First-principles data

Q: What does TASK give for C on O's site near the interface of amorphous Al2O3 on β-Ga2O3(-201) (3.4 Å into β-Ga2O3 from interface 1) (remark: one site in one model; a metastable level in HSE06; the same calculation in HSE06 missed its lab check)?
A: The ε(+1/0) above the β-Ga2O3 valence band maximum is 2.05 eV and the ε(0/-1) above the β-Ga2O3 valence band maximum is 2.32 eV.

Task: estimate the optB88-vdW//rev-vdW-DF2 result for the reaction Mo(PhEt)2* → Mo(PhEt)* + PhEt* on Mo(110) precovered with 4.6 NH per nm² (1.75 nm² cell, PhEt: ethylbenzene) (remark: the same calculation in rev-vdW-DF2 missed its lab check on clean surfaces' barriers; the path may rise further; only an estimate, as no saddle converged).
Answer: ETS − EIS, with the adsorbed reactant as initial state 1.18 eV

Task: estimate the HSE result for the complex formed by a vanadium-on-Si substitution and a missing C atom in 4H-carborundum (P63mc, hexagonal) (4H polytype, charge -2, spin 1/2, on the hexagonal site of C and the quasi-cubic site of Si, about Cs symmetry, nucleus: Si with 3 C at 1.91 to 1.92 Å and 1 V at 2.49 Å, 2.49 Å from the atom with the most spin) (remark: the isotropic part lacks core polarization).
Answer: smallest-magnitude principal value of the ²⁹Si hyperfine tensor 124 MHz, ²⁹Si hyperfine parameter A2 (principal values ordered by magnitude) 126 MHz and ²⁹Si principal hyperfine coupling constant of largest magnitude 156 MHz

Q: What does LAK ΔSCF on r2SCAN geometries give for a metal with a share of the trapped electrons at an O vacancy holding one H (charge -1; with two electrons trapped on metals) in amorphous In-Ga oxide (In:Ga = 3:1) (remark: not checked against measurements; a learned potential made the glass; without the cell's charged background, about 0.2 eV higher per unit of positive charge; most sites may ionize in a larger cell; some sites aren't minima in HSE06; some sites include a lasting rearrangement of the glass; most sites are probably less stable than at charge +1)?
A: The mean Ga 2p core-level binding-energy shift over 8 Ga sites (relative to the Ga mean in the defect-free film) is -0.51 eV, the Ga 2p BE shift vs. the defect-free film's Ga mean (lowest of 8 Ga sites) is -0.87 eV, the highest gallium 2p binding-energy shift among the 8 sites occupied by gallium, with that element's mean in the defect-free film taken as zero is -0.10 eV, the mean In 3d core-level binding-energy shift over 25 In sites (relative to the In mean in the defect-free film) is -0.47 eV, the In 3d BE shift vs. the defect-free film's In mean (lowest of 25 In sites) is -0.84 eV and the highest indium 3d binding-energy shift among the 25 sites occupied by indium, with that element's mean in the defect-free film taken as zero is 0.23 eV.

Q: What does r2SCAN on HSE06 geometries give for the point defect Ag_i in alpha-aluminum(III) oxide (R-3c, rhombohedral) (charge 0, spin 1/2, about C3 symmetry, nucleus: Al with 3 O at 1.78 Å and 1 Ag at 2.17 Å, with the most spin) (remark: this charge is never the stable one)?
A: The ²⁷Al CQ is -18.1 MHz and the atomic spin population (Voronoi partitioning) is 0.308 electrons.

Task: estimate the ωB97M-V//r2SCAN+rVV10 result for the reaction AlCl2* + F* → Al vacancy + AlFCl2(g) at a top Al atom (originally bonded to 6 F) on α-AlF3(01-12), six-coordinated site (1.92 nm² surface cell) (remark: not checked against measurements; a state may be metastable).
Answer: etch product desorption energy 4.79 eV

Q: What does rev-vdW-DF2 give for the reaction HCl* → Cl* + H* on Si-terminated TaSi2(10-12) precovered with 9.2 Cl per nm² (1.53 nm² cell) (remark: this method missed its lab check on clean surfaces' barriers; the surface itself rearranges; the layer has a lower arrangement that the search missed; the layer rearranges into a higher form than its reference, and a lower one may exist; may include a further rebuilding of the surface; the layer is metastable)?
A: The ETS − EIS, with the adsorbed reactant as initial state is 1.25 eV.

Q: What does r²SCAN give for the point defect Cd_i in rhodium monosilicide (Pnma, orthorhombic) (remark: not checked against measurements; it pushes an atom of Rh off its site)?
A: The dissolution energy of Cd, referenced to bulk Cd is 4.09 eV.